Rb2YScS4 in No. 10 | vdW-DF2 (remark: doubtful) | electron effective mass: 0.80 m_e